DFT results

According to r²SCAN, NiCr2S4 [C2/m, monoclinic] (absolute temperature 600 K) has an a-axis lattice thermal conductivity of a single 100 nm grain of 1.7 W/(m K), a b-axis lattice thermal conductivity of a single 100 nm grain of 3.1 W/(m K) and a grain-interior phonon thermal conductivity parallel to c at 100 nm grain size of 2.4 W/(m K). At the r²SCAN level, trechmannite AgAsS2 shows a maximum polar-mode LO frequency ω_LO of 388 1/cm. According to r²SCAN, Ti5Ge3 [P6_3/mcm, hexagonal] (absolute temperature 600 K) has a cutoff frequency for 50% of the phonon heat transport of 97 1/cm and a cutoff frequency for 90% of the phonon heat transport of 241 1/cm. At the r2SCAN+SOC level, conduction electrons in Sc2GeS4 [Pnma, orthorhombic] shows a max. power factor/τ (T = 300 K) of 11 ×10¹⁰ W/(m K² s), a max. power factor/τ (T = 600 K) of 27 ×10¹⁰ W/(m K² s) and a max. power factor/τ (T = 900 K) of 38 ×10¹⁰ W/(m K² s). According to r2SCAN+SOC, conduction electrons in NH4NaPO3F·H2O [Pc, monoclinic] has a Seebeck coefficient at 600 K and a carrier concentration of 1e+18 cm⁻³ of -500 μV K⁻¹, a Seebeck coefficient at 600 K and a carrier concentration of 1e+19 cm⁻³ of -304 μV K⁻¹ and a Seebeck coefficient at 600 K and a carrier concentration of 1e+20 cm⁻³ of -128 μV K⁻¹. At the HSE06+SOC level, SrSe2 [I4/mcm, tetragonal] shows an undoped electrical conductivity over relaxation time at 900 K of 0.0013 ×10¹⁸ per Ω m s. According to r2SCAN and PBEsol+U, BiMnS2Cl [Pnma, orthorhombic] has a static dielectric constant κ of 26.3. At the r2SCAN+rVV10 level, SnSb4Te7 [P-3m1, trigonal] (absolute temperature 300 K) shows a median MFP of heat-carrying phonons of 9.0 nm, a median phonon group velocity (heat-carrying modes) of 1.3 km s⁻¹ and a median lifetime of heat-carrying phonons of 6.9 ps. At the r2SCAN+SOC level, holes in the valence band of PdV2O6 [C2/c, monoclinic] (remark: The undoped crystal's own electrons and holes change the coefficient by 10 μV/K or more up to 10¹⁸ per cm³ at 600 K and up to 10¹⁹ at 900 K, and the second set's often at heavier doping and lower temperature too. Those values hang on the gap, and on giving electrons and holes the same relaxation time. r2SCAN usually makes a gap too narrow. HSE06 gives these bands a gap of 1.99 eV) shows a Seebeck coefficient at 600 K and a carrier concentration of 1e+18 cm⁻³ of 659 μV K⁻¹, a Seebeck coefficient at 600 K and a carrier concentration of 1e+19 cm⁻³ of 496 μV K⁻¹, a Seebeck coefficient at 600 K and a carrier concentration of 1e+20 cm⁻³ of 301 μV K⁻¹ and a Seebeck coefficient at 600 K and a carrier concentration of 1e+21 cm⁻³ of 124 μV K⁻¹. According to HSE06+SOC, electrons in CsPdCl3 [Ibam] has a Seebeck coefficient at 600 K and a carrier concentration of 1e+18 cm⁻³ of -737 μV K⁻¹, a Seebeck coefficient at 600 K and a carrier concentration of 1e+19 cm⁻³ of -539 μV K⁻¹, a Seebeck coefficient at 600 K and a carrier concentration of 1e+20 cm⁻³ of -341 μV K⁻¹ and a Seebeck coefficient at 600 K and a carrier concentration of 1e+21 cm⁻³ of -143 μV K⁻¹. At the r²SCAN level, ZnSeF [C2] (at 300 K) shows a median MFP of heat-carrying phonons of 27 nm, a median phonon group velocity (heat-carrying modes) of 1.8 km s⁻¹ and a median lifetime of heat-carrying phonons of 13 ps. According to r²SCAN, Sc5Si3 [P6_3/mcm, hexagonal] has a cell volume per atom of 19.6 Å^3/atom. At the r²SCAN level, K3Gd(BH4)6 [P2_1/c, monoclinic] shows a root-mean-square displacement of K along one axis at 298 K of 0.206 angstrom, a root-mean-square displacement of Gd along one axis at 298 K of 0.137 angstrom, a root-mean-square displacement of B along one axis at 298 K of 0.181 angstrom and a root-mean-square displacement of H along one axis at 298 K of 0.261 angstrom. At the r²SCAN level, Zn2SeS [R3m] shows a one-dimensional root-mean-square displacement of sulfur at 0 K of 5.0 pm, a one-dimensional root-mean-square displacement of sulfur at 300 K of 9.5 pm, a one-dimensional root-mean-square displacement of zinc at 0 K of 4.8 pm, a one-dimensional root-mean-square displacement of zinc at 300 K of 11.0 pm, a one-dimensional root-mean-square displacement of selenium at 0 K of 4.2 pm and a one-dimensional root-mean-square displacement of selenium at 300 K of 9.7 pm. At the HSE06+SOC level, conduction electrons in gahnite (ZnAl2O4) shows a Seebeck coefficient at 900 K and a carrier concentration of 1e+18 cm⁻³ of -510 μV K⁻¹, a Seebeck coefficient at 900 K and a carrier concentration of 1e+19 cm⁻³ of -314 μV K⁻¹ and a Seebeck coefficient at 900 K and a carrier concentration of 1e+20 cm⁻³ of -137 μV K⁻¹. At the r²SCAN level, BaZnO2 [Cmcm, orthorhombic] (absolute temperature 300 K) shows a κ_ph ∥ a of 6.1 W/(m K), a lattice thermal conductivity along the b axis of 3.9 W/(m K) and a lattice thermal conductivity along the c axis of 4.8 W/(m K).